Simulation summary

Task: estimate the r2SCAN on HSE06 geometries result for a Ta substitutional on Zr next to interstitial H (Ta_{Zr}–H_{i}) in baddeleyite (ZrO2) (charge +1, spin 1/2, about C1 symmetry, nucleus: Zr with 7 O at 2.05 to 2.25 Å, 3.4 Å from the atom with the most spin) (remark: hardly checked against measurements for such a metal; this charge is never the stable one; the isotropic part lacks core polarization; in a test radical the isotropic part was over 25% off the all-electron value).
Answer: b(⁹¹Zr) (axial hf coupling, A∥ = a + 2b) 0.62 MHz

Q: What does r2SCAN+rVV10//rev-vdW-DF2 give for the surface reaction CH3NH* → CH2NH* + H* over θ-CuAl2(101) (Al/Cu termination) (remark: not checked against measurements)?
A: The ΔrE for separately adsorbed species is 0.52 eV.

Task: estimate the r2SCAN+rVV10 result for a loss peak (mostly the antisymmetric Si-O stretch of O bonded to two Si) in the infrared difference spectrum (after less before, reacting groups only, field normal to the surface, 20 cm-1 line width) of the step O-SiMe3* + HfCl4 → O-HfCl3* + SiMe3Cl (earlier: SiMe3(NMe2) binds at O-H and loses NMe2 as HNMe2) on α-cristobalite SiO2(101) surface with 4.9 single silanol groups per nm² (in-plane cell area of 1.6 nm²) (remark: not checked against measurements; the product may have lower forms).
Answer: IR intensity loss per cell (equivalent single line of the same peak height) 350 km/mol

Task: estimate the harmonic transition-state theory on RPBE//rev-vdW-DF2 result for the reaction Co(acac)2* → Co(acac)* + acac* on Co/Si-terminated CoSi(100) precovered with 1.9 acac per nm² (1.56 nm² cell, acac: acetylacetonate) (remark: a lower path may have been missed; only an estimate, as no saddle converged; may be too fast, as any rise to the separated fragments isn't counted; the reactant is unbound in this method, so this means little).
Answer: base-10 logarithm of the forward reaction rate constant in s⁻¹ at 200 °C -20.5, base-10 logarithm of the forward reaction rate constant in s⁻¹ at 300 °C -14.8 and base-10 logarithm of the forward reaction rate constant in s⁻¹ at 400 °C -10.9

Q: What does optB88-vdW on rev-vdW-DF2 geometries give for an ordered monolayer of the phosphonic acid C7H9O3P (R-PO(OH)2 → RPO3H* + ½ H2, R = benzyl) on bare Ag(111) (3.97 molecules per nm², 2 per cell) (remark: not checked against measurements)?
A: The monolayer formation energy per molecule from the uncoated substrate and the vapor (negative values favorable) is -1.77 eV.

Q: What does RPBE give for Cl diffusion along the Rh(111)/Ti-terminated TiN(111) coincidence interface (16:13 lattice match, 13.9° rotation, strains of -0.4% and -0.4% in TiN) (remark: the same calculation in r2SCAN missed its lab check; an idealized interface)?
A: The Q ∥ [-101] (incl. any defect formation) is 2.65 eV, the Q ∥ [1-21] (incl. any defect formation) is 2.65 eV, the activation energy difference relative to bulk diffusion, along the easiest direction is 0.05 eV and the Ea,gb(min) − Ea,bulk + ΔE_seg is -0.87 eV.

Q: What does HSE06 ΔSCF on r2SCAN geometries give for a Zn atom (neighbours O at 1.91, 1.91, 2.04 and 2.09 Å; nearest metal Zn at 2.68 Å) in amorphous In-Zn mixed oxide with a molar In-to-Zn ratio of 5:1 (melt-quench model no. 3, without defects) (remark: not checked against measurements; a learned potential made the glass)?
A: The Zn 2p core-level binding energy shift relative to the Zn average in the defect-free film is -0.14 eV.

Task: estimate the ωB97X-D3(BJ) result for the transition state of the gas-phase protolysis NbCl5 + CH3C(O)OH → Nb(CH3C(O)O)Cl4 + HCl (singlet path).
Answer: distance between the Nb and Cl atoms of the bond being broken 2.87 angstrom, MBO of the breaking Nb–Cl bond 0.36, distance between the H and O atoms of the bond being broken 4.02 angstrom, MBO of the breaking H–O bond 0.00, bond-forming Nb···O distance 1.87 angstrom and Mayer bond index for the forming Nb-O bond 1.03

Task: estimate the r²SCAN result for P_Ru at the Σ5 (310)[001] STGB of CsCl-type RuAl (solute on the Ru site 0.5 Å away from the interface plane, boundary area of 0.84 nm² per solute atom) (remark: not checked against measurements).
Answer: segregation energy E_seg (zero: solute substituting in bulk RuAl, negative: bound) -0.46 eV

Task: estimate the PBEsol ΔSCF on r2SCAN geometries result for a Pd substitutional on Ti (PdTi) in rutile TiO2 (P42/mnm, No. 136) (charge 0, atom: O with 2 Ti at 1.94 to 1.97 Å and 1 Pd at 1.99 Å, 2.0 Å from the defect) (remark: such values missed their lab check).
Answer: O 1s XPS chemical shift relative to the defect-free host 0.21 eV

Task: estimate the r2SCAN-D4/SMD//B3LYP-D4 result for the cleavage by aqueous F⁻ of the Si-N bond of Si(NH2)2-NH in the ring Si(NH2)2NH(SiH2NH)3, a cluster model for silicon nitride (plus 3 explicit H2O, etchant conc. 1 M, proceeding associatively) (remark: this method missed its lab check; ωB97M-V's Si-N barriers are far below those from measured etch rates).
Answer: Δ‡G at 25 °C (greatest increase from the reactants or any preceding local minimum) 74.8 kJ mol⁻¹ and common logarithm of the transition-state theory (TST) rate per bond per second in 1 molar etchant at 25 °C -0.3

Q: What does rev-vdW-DF2 give for the band of the torsion of OH bonded to Hf (mixed with the motion of the slab's own bonds; one mode per cell) at the reacting site before the step O-H* + RuCp2 → O-Ru(C5H5)* + CpH on hydroxylated m-HfO2(-111) surface (OH coverage: 2.3 nm⁻² terminal, 2.3 nm⁻² bridging) (in-plane cell area of 1.3 nm²) (remark: not checked against measurements; less sure, as it couples to atoms that were held)?
A: The out-of-plane IR intensity per cell is 19 km/mol.

Q: What does B3LYP-D4/C-PCM give for the aqueous cleavage of the Si-O bond of SiF3-OAl(OH)2(H2O) (a cluster model of a silicate of Al) by acid hydrolysis with H3O⁺ (3 further explicit waters, etchant at 1 mol/L, associative path) (remark: this method missed its lab check; the metal has fewer neighbors than in many solids, so may react far more easily than its film; the metal may hold too few waters; forms with a further bridge, which can be much lower, were left out)?
A: The free energy rise between the two structures that determine the ωB97M-V barrier (25 °C) is 49.3 kJ mol⁻¹.

Task: estimate the rev-vdW-DF2 result for the splitting of adsorbed Ir(acac)(CO)2 into Ir(CH3C(O)CC(CH3)O)(CO)2* and H* on Ir(111) with a preadsorbed C2H5 density of 5.0 per nm² (1.61 nm² cell, acac: acetylacetonate) (remark: the barrier may be too low, as DFT didn't follow the whole path; DFT didn't follow the whole path).
Answer: carbon-hydrogen distance in the activated complex (bond being broken) 1.70 angstrom, magnitude of the imaginary frequency at the transition state in the rigid-slab approximation 673 1/cm, Q_ads^TS (Bader, net) -0.49 e and zero-point vibrational energy correction to the forward reaction barrier -0.19 eV

Q: What does ωB97X-D3(BJ) give for the transition state of the gas-phase oxidative addition Rh(EtCp)(CO) + H2O → RhH(EtCp)(OH)(CO) (singlet reaction channel)?
A: The absolute value of the imaginary frequency is 1157 1/cm and the overall charge on the first reactant's atoms by Hirshfeld (stockholder) partitioning is 0.18 e.

Q: What does HSE06 on r2SCAN geometries give for Zn2SnO4 (P4122) with Mo at 1.5×10²¹ cm⁻³ on 6.25% of Zn sites (neutral dopants periodically arranged on sites with 6-fold oxygen coordination, undoped lattice constants from r2SCAN, SOC omitted) (remark: this method missed its lab check)?
A: The height of the Fermi level above the valence band top is 4.554 eV, the optical band gap widening is 1.312 eV, the electron effective mass from the plasma frequency is 0.458 m_0 and the unscreened plasma energy ħω_p is 2.16 eV.